Computed values

According to r2SCAN, La4Cu3Sb8 (I-42m) has a magnetic moment per atom of 0.00 μB per atom.
At the r2SCAN level, LaV47N24 (#8) shows a magnetic moment per atom of 0.00 μB per atom.
At the HSE06 level, Y2Ti2O5S2 (#139) shows a magnetic moment per atom of 0.00 μB per atom.
At the r2SCAN level, Mg2GaCr3S8 (#166) shows a magnetic moment per atom of 0.00 μB per atom.
At the HSE06 level, Mg2CdWO6 (R3) shows a magnetic moment per atom of 0.00 μB per atom.
According to r2SCAN, CaAu (Pm-3m) has a magnetic moment per atom of 0.00 μB per atom.
At the r2SCAN level, NaMgAs (#129) shows a magnetic moment per atom of 0.00 μB per atom.
At the r2SCAN+rVV10 level, ScHf2Sn (#63) shows a magnetic moment per atom of 0.00 μB per atom.
According to r2SCAN, Sc3Ir4In (R-3m) has a magnetic moment per atom of 0.00 μB per atom.
According to r2SCAN+rVV10, Cu4Sn7S16 (#166) has a magnetic moment per atom of 0.00 μB per atom.
At the r2SCAN level, LiPd6Ge (#225) shows a magnetic moment per atom of 0.00 μB per atom.
At the HSE06+D3 level, Zn4Te2SeS (#121) shows a magnetic moment per atom of 0.00 μB per atom.